First-principles data

1. TaCl₅ on the clean rutile TiO₂(110) surface, coverage 0.87 per nm², intact: ωB97M-V//r2SCAN+rVV10 (remark: not checked against measurements; depends on the slab's thickness; at best metastable, as a reacted form is lower in r2SCAN+rVV10) adsorption energy E_ads (negative = exothermic) -0.94 eV
2. unpassivated Pd(111) surface, reaction AlMe3 → AlMe2* + Me* (dissociative adsorption), 1.05 nm² cell: r2SCAN+rVV10 (remark: r2SCAN+rVV10's magnetism here may be an artefact) zero-point correction to Ea from the adsorbed state -0.01 eV, zero-point vibrational contribution to the energy of the activated complex, relative to the separated reactants 0.04 eV, ZPE contribution to the adsorption energy of the precursor state before reaction 0.04 eV, change in zero-point energy from the separated reactants to the product 0.05 eV
3. the reaction Hf(MeCp)2(NH2)* → Hf(MeCp)2(NH)* + H* on Hf/N-terminated HfN(100): optB88-vdW//rev-vdW-DF2 (remark: this method puts whole depositions too far uphill; an adsorbate's ring lies on the surface, and has nearly left its metal) reaction energy at infinite separation of the adsorbed species -0.77 eV
4. Ga-Zn-O in the amorphous phase (Ga:Zn at. ratio 2:1), O atom (bonded to 3 Ga at 1.84 to 1.89 Å) (the higher in coupling of 2 such), defect-free, quenched sample 3: HSE06 on r2SCAN geometries (remark: such values missed their lab check; a learned potential made the glass) oxygen-17 quadrupolar coupling C_Q 6.09 MHz